Sr3Sc4O9 (R-3m) was studied in HSE06+BSE, where its E_b (lowest direct exciton) equals 0.479 eV and its RI at 589 nm (incl. excitons) equals 2.120.
Within rVV10, WHf2S5Te (P3m1) is found to have an average volume per atom of 22.0 Å³ per atom.
Sn3Ga3Au2CuZr3 (P-1) (-2% biaxial strain in the (010) plane) was studied in HSE, where its theoretical energy band gap equals 0.00 eV.
WTa2N3 (P-62c) was studied in DFT-LDA, where its density of states within about 0.4 eV of the Fermi energy equals 0.377 states/eV per atom.
Ag3BiS4 (I-42m) was studied in mBEEF (remark: doubtful: it includes the strain energy of another functional's geometry), where its formation energy from the elements equals -0.08 eV per atom.
Within HSE, NiCoRu2Y8 (P422) is found to have an average volume per atom of 24.1 Å³ per atom.
Within HSE, Ag3SbTe4 (I-42m) (remark: doubtful) is found to have a theoretical energy band gap of 0.30 eV.
Cu2InAlSe4 (I-4) was studied in r²SCAN, where its lowest ω_opt(Γ) (< 0 if imaginary) equals 59.99 cm⁻¹.
Within DFT-LDA, HgPb3SeTe3 (Amm2) is found to have an average volume per atom of 30.9 Å³ per atom.
Ga4PNSb2 (Amm2) was studied in r²SCAN+SOC, where its density of states within about 0.2 eV of the Fermi energy equals 0.266 states/eV per atom.
In6Te3Se2S (P1) was studied in HSE06+D3(BJ) (remark: doubtful: it relaxed to a cell whose proportions differ from the given one's by over 8%), where its hole effective mass (harmonic mean over directions) equals 0.265 m₀, its G_H equals 20.79 GPa, its E_VRH equals 52.20 GPa, its frequency of the highest optical mode at Γ in the computed cell equals 263.5 cm⁻¹, its In2TeSe–In2TeS mixing energy (Cm endmembers as reference) equals 0.054 meV per atom and its ν (Hill average) equals 0.255.
Within GGA-PBEsol, RuPdCaSi2 (I-4m2) is found to have a density of states within about 0.2 eV of the Fermi energy of 0.346 states/eV per atom, a G_H of 78.18 GPa, an E_VRH of 195.5 GPa, a C11 of 232.0 GPa, a C12 of 101.7 GPa and a C13 of 77.02 GPa.
ZnMg3Se2Te2 (Amm2) was studied in DFT-LDA, where its theoretical lowest direct bandgap equals 1.237 eV.
Mg2ZnO3 (I4/mmm) (+1.2% uniaxial strain along [110]) was studied in GGA-PBEsol, where its average volume per atom equals 9.5 Å³ per atom.
Within DFT-LDA, Ga2In2S3Te (P3m1) is found to have an average volume per atom of 24.9 Å³ per atom.
RuAgNb (P6_3/mmc) was studied in HSE, where its lowest ω_opt(Γ) (< 0 if imaginary) equals -77.22 cm⁻¹.